First-principles data

## aqueous SiCl(OH)₂-Cl + OH⁻ reaction (Si-Cl bond broken), 3 additional explicit water molecules, 1 M etchant, associative pathway, not the lowest path found
ωB97M-V/SMD//B3LYP-D4 results
remark: this method missed its lab check
Gibbs energy barrier at 25 °C (largest rise from the reactants or any minimum reached first): 50.3 kJ/mol

## Si nitride Si-N scission by H₂SO₄ (SiF₃-N(SiH₃)₂ cluster, aqueous phase), associative mechanism, not the lowest pathway located, 3 additional explicit waters, preformed etchant complex at 1 mol/L
ωB97M-V/C-PCM//B3LYP-D4 results
remark: this method missed its lab check; rough, as a constrained structure stands in for a saddle; ωB97M-V's Si-N barriers are far below those from measured etch rates
Gibbs energy barrier at 25 °C (largest rise from the reactants or any minimum reached first): 50.7 kJ/mol

## aqueous-phase scission of the germanium–oxygen bond in Ge(OH)F₂-OGe(OH)₃ (a molecular model for GeO₂) by HCl, associative mechanism, not the lowest pathway located, 3 additional explicit waters, preformed etchant complex at 1 mol/L
ωB97M-V/SMD//B3LYP-D4 results
remark: this method missed its lab check
Gibbs energy barrier at 25 °C (largest rise from the reactants or any minimum reached first): 25.8 kJ/mol

## aqueous-phase scission of the titanium–oxygen bond in Ti(OH)₃-OTi(OH)₃ (a molecular model for TiO₂) by the F⁻ ion, 3 additional explicit waters, etchant concentration 1 mol L⁻¹, via initial coordination of the entering ligand to the metal, not the lowest route located
ωB97M-V/SMD//B3LYP-D4 results
remark: this method missed its lab check; the metal has fewer neighbors than in many solids, so may react far more easily than its film; the metal may hold too few waters; ωB97M-V's barriers on metals are below measured ones; forms with a further bridge, which can be much lower, were left out
Gibbs energy barrier at 25 °C (largest rise from the reactants or any minimum reached first): 46.6 kJ/mol

## H₃O⁺-assisted hydrolysis of Si(CH₃)(OH)₂–OSi(OH)₃ (a cluster mimicking low-k organosilica) at the Si–O bond in water, 3 additional explicit water molecules, 1 M etchant, associative mechanism
r²SCAN-D4/SMD//B3LYP-D4 results
remark: this method missed its lab check; probably too high, as the hydronium must stay beside the bond
Gibbs energy barrier at 25 °C (largest rise from the reactants or any minimum reached first): 97.1 kJ/mol
log10 of the Eyring rate per bond in s⁻¹ (25 °C, 1 mol/L of etchant): -4.2

## Si nitride Si-N bond cleavage by HF + H₃O⁺ (Si(NHSiH₃)(NH₂)₂-NHSiH₃ cluster, water as solvent), associative mechanism, not the lowest pathway located, 3 additional explicit waters, preformed etchant complex at 1 mol/L
PBE0-D3(BJ)/SMD//B3LYP-D4 results
remark: this method missed its lab check; ωB97M-V's Si-N barriers are far below those from measured etch rates
Gibbs energy barrier at 25 °C (largest rise from the reactants or any minimum reached first): 50.7 kJ/mol

## Si-O bond-breaking step in the wet etch of Si(OSiH₃)₂(CH₃)-OSiH₃ (cluster model of an organosilicate low-k dielectric) by aqueous OH⁻ with N(CH₃)₄⁺, 3 additional explicit water molecules, 1 M preassociated etchant, associative pathway
ωB97M-V/C-PCM//B3LYP-D4 results
remark: this method missed its lab check
Gibbs energy barrier at 25 °C (largest rise from the reactants or any minimum reached first): 51.6 kJ/mol
log10 of the Eyring rate per bond in s⁻¹ (25 °C, 1 mol/L of preassociated etchant): 3.8

## aqueous cleavage of the Ge-Ge bond of GeH2(GeH3)-GeH3 (a cluster model of germanium) by HF with H3O⁺, adduct-free direct pathway, 1 M etchant as a preformed complex, 3 added explicit waters
ωB97M-V/SMD//B3LYP-D4 results
remark: this method missed its lab check; ωB97M-V's barriers for Ge and SiGe are far above those from measured etch rates
Gibbs energy barrier at 25 °C (largest rise from the reactants or any minimum reached first): 175.6 kJ/mol
log10 of the Eyring rate per bond in s⁻¹ (25 °C, 1 mol/L of preassociated etchant): -18.0

## aqueous-phase scission of the niobium–oxygen bond in NbO(OH)₂-ONbO(OH)₂ (a molecular model for Nb₂O₅) by HF, 3 additional explicit waters, etchant concentration 1 mol L⁻¹, via initial coordination of the entering ligand to the metal, not the lowest route located
PBE0-D3(BJ)/SMD//B3LYP-D4 results
remark: this method missed its lab check; rough, as a constrained structure stands in for a saddle; the metal has fewer neighbors than in many solids, so may react far more easily than its film; the metal may hold too few waters; ωB97M-V's barriers on metals are below measured ones; forms with a further bridge, which can be much lower, were left out
Gibbs energy barrier at 25 °C (largest rise from the reactants or any minimum reached first): 65.1 kJ/mol

## Si nitride Si-N scission by HF (Si(NH₂)₃-NH₂ cluster, aqueous phase), 3 additional explicit water molecules, 1 M etchant, associative mechanism
DLPNO-CCSD(T)/CBS//B3LYP-D4 plus ωB97M-V/SMD solvation results
remark: this method missed its lab check; ωB97M-V's Si-N barriers are far below those from measured etch rates
Gibbs energy barrier at 25 °C (largest rise from the reactants or any minimum reached first): 17.4 kJ/mol
log10 of the Eyring rate per bond in s⁻¹ (25 °C, 1 mol/L of etchant): 9.7

## aqueous-phase scission of the silicon–oxygen bond in Si(OH)₃-OSiH₃ (a molecular model for SiO₂) by HF, 2 additional explicit water molecules, 1 M etchant, associative mechanism
r²SCAN-D4/SMD//B3LYP-D4 results
remark: this method missed its lab check
Gibbs energy barrier at 25 °C (largest rise from the reactants or any minimum reached first): 52.0 kJ/mol
log10 of the Eyring rate per bond in s⁻¹ (25 °C, 1 mol/L of etchant): 3.7

## the aqueous cleavage of the Si-B bond of SiH2(OH)-BH3⁻ (a cluster model of boron-doped silicon) by OH⁻, 3 further explicit waters, etchant at 1 mol/L, direct path with no adduct
PBE0-D3(BJ)/SMD//B3LYP-D4 results
remark: this method missed its lab check; continuum solvation is poor at so high a charge
Gibbs energy barrier at 25 °C (largest rise from the reactants or any minimum reached first): 150.1 kJ/mol
log10 of the Eyring rate per bond in s⁻¹ (25 °C, 1 mol/L of etchant): -13.5

## wet-etch reaction in which HF₂⁻(aq) splits the Si-Cl bond at a residual Cl site of SiO₂ represented by the cluster Si(OSiH₃)₃-Cl, explicit solvation by 3 further H2O, 1 mol dm⁻³ etchant, direct mechanism involving no adduct, as an alternative to the lowest route found
PBE0-D3(BJ)/SMD//B3LYP-D4 results
remark: this method missed its lab check
Gibbs energy barrier at 25 °C (largest rise from the reactants or any minimum reached first): 58.9 kJ/mol

## wet-etch reaction in which OH⁻(aq) splits the Si-Cl bond at a residual Cl site of SiO₂ represented by the cluster Si(OSiH₃)(OH)₂-Cl, direct mechanism with no adduct intermediate, 3 additional explicit waters, etchant concentration 1 mol/L
DLPNO-CCSD(T)/CBS//B3LYP-D4 plus ωB97M-V/SMD solvation results
remark: this method missed its lab check
Gibbs energy barrier at 25 °C (largest rise from the reactants or any minimum reached first): 51.9 kJ/mol
log10 of the Eyring rate per bond in s⁻¹ (25 °C, 1 mol/L of etchant): 3.7

## aqueous cleavage of the Sn-O bond of Sn(OH)3-OIn(OH)2(H2O) (a cluster model of an oxide of In, Ga, Zn or Sn, such as IGZO or ITO) by HF2⁻, 3 added explicit waters, c(etchant) = 1 mol/L, via initial addition of the new group to the metal
ωB97M-V/C-PCM//B3LYP-D4 results
remark: this method missed its lab check; the metal has fewer neighbors than in many solids, so may react far more easily than its film; the metal may hold too few waters; ωB97M-V's barriers on metals are below measured ones; forms with a further bridge, which can be much lower, were left out
Gibbs energy barrier at 25 °C (largest rise from the reactants or any minimum reached first): 50.6 kJ/mol
log10 of the Eyring rate per bond in s⁻¹ (25 °C, 1 mol/L of etchant): 3.9

## Si-N bond-breaking reaction of the SiON model cluster Si(OSiH₃)(NH₂)₂-NHSiH₃ by acid hydrolysis with H₃O⁺ as the aqueous etchant, 3 additional explicit water molecules, 1 M etchant, associative mechanism
PBE0-D3(BJ)/SMD//B3LYP-D4 results
remark: this method missed its lab check; probably overstates the barrier, as another protonated group would leave first; ωB97M-V's Si-N barriers are far below those from measured etch rates
Gibbs energy barrier at 25 °C (largest rise from the reactants or any minimum reached first): 43.7 kJ/mol
log10 of the Eyring rate per bond in s⁻¹ (25 °C, 1 mol/L of etchant): 5.1

## aqueous cleavage of the Si-C bond of Si(OH)3-C2H5 (a cluster model of a low-k film, as made or after a plasma) by HF, 3 further explicit waters, etchant at 1 mol/L, an alternative to the lowest path found, dissociative path
r²SCAN-D4/SMD//B3LYP-D4 results
remark: this method missed its lab check; a structure keeps a stray imaginary mode
Gibbs energy barrier at 25 °C (largest rise from the reactants or any minimum reached first): 151.0 kJ/mol

## the aqueous cleavage of the In-As bond of InCl2(H2O)-AsH2 (a cluster model of InAs) by OH⁻, 3 further explicit waters, etchant at 1 mol/L, hydrolysis
ωB97M-V/SMD//B3LYP-D4 results
remark: this method missed its lab check; the metal has fewer neighbors than in many solids, so may react far more easily than its film; the metal may hold too few waters; ωB97M-V's barriers on metals are below measured ones
Gibbs energy barrier at 25 °C (largest rise from the reactants or any minimum reached first): 114.9 kJ/mol
log10 of the Eyring rate per bond in s⁻¹ (25 °C, 1 mol/L of etchant): -7.3

## aqueous cleavage of the Si-O bond of Si(OH)2-O in the ring Si(OH)2O(Si(OH)2O)2 (a cluster model of strained SiO2) by HF2⁻, 3 additional explicit water molecules, 1 M etchant, associative mechanism
ωB97M-V/SMD//B3LYP-D4 results
remark: this method missed its lab check
Gibbs energy barrier at 25 °C (largest rise from the reactants or any minimum reached first): 48.5 kJ/mol
log10 of the Eyring rate per bond in s⁻¹ (25 °C, 1 mol/L of etchant): 4.3
log10 of the second-order Eyring rate constant per bond in L mol⁻¹ s⁻¹ (25 °C, dilute limit): 7.7

## aqueous-phase P–F hydrolysis of [PH(O)₂–F]⁻ with H₃O⁺ acting as the acid, 3 additional explicit water molecules, 1 M etchant, associative mechanism
LC-ωPBE-D3(BJ)/SMD//B3LYP-D4 results
remark: this method missed its lab check; probably too high, as the hydronium must stay beside the bond
Gibbs energy barrier at 25 °C (largest rise from the reactants or any minimum reached first): 88.2 kJ/mol
log10 of the Eyring rate per bond in s⁻¹ (25 °C, 1 mol/L of etchant): -2.7

## the aqueous cleavage of the Si-Cl bond of SiH(SiH3)2-Cl (a cluster model of silicon after a halogen's etch) by HF, 3 further explicit waters, etchant at 1 mol/L, associative path
DLPNO-CCSD(T)/CBS//B3LYP-D4 plus ωB97M-V/SMD solvation results
remark: this method missed its lab check
Gibbs energy barrier at 25 °C (largest rise from the reactants or any minimum reached first): 44.2 kJ/mol
log10 of the Eyring rate per bond in s⁻¹ (25 °C, 1 mol/L of etchant): 5.1

## aqueous cleavage of the Si-O bond of SiF2-O in the ring SiF2O(SiH2O)4 (a cluster model of SiO2) by HF with H3O⁺, 3 additional explicit water molecules, 1 M preassociated etchant, associative pathway
ωB97M-V/C-PCM//B3LYP-D4 results
remark: this method missed its lab check
Gibbs energy barrier at 25 °C (largest rise from the reactants or any minimum reached first): 66.6 kJ/mol
log10 of the Eyring rate per bond in s⁻¹ (25 °C, 1 mol/L of preassociated etchant): 1.1

## Si nitride Si-N scission by HF (Si(NH₂)₂F-NHSiH₃ cluster, aqueous phase), 3 additional explicit water molecules, 1 M etchant, associative mechanism
DLPNO-CCSD(T)/CBS//B3LYP-D4 plus ωB97M-V/SMD solvation results
remark: this method missed its lab check; probably overstates the barrier, as another protonated group would leave first; another path, with a much lower barrier, may be taken instead; ωB97M-V's Si-N barriers are far below those from measured etch rates
Gibbs energy barrier at 25 °C (largest rise from the reactants or any minimum reached first): 64.4 kJ/mol
log10 of the Eyring rate per bond in s⁻¹ (25 °C, 1 mol/L of etchant): 1.5

## aqueous cleavage of the Ge-Ge bond of Ge(GeH3)(OH)2-GeH3 (a cluster model of germanium) by HF with acetic acid, 3 additional explicit water molecules, 1 M preassociated etchant, associative pathway
PBE0-D3(BJ)/SMD//B3LYP-D4 results
remark: this method missed its lab check; ωB97M-V's barriers for Ge and SiGe are far above those from measured etch rates
Gibbs energy barrier at 25 °C (largest rise from the reactants or any minimum reached first): 128.6 kJ/mol
log10 of the Eyring rate per bond in s⁻¹ (25 °C, 1 mol/L of preassociated etchant): -9.7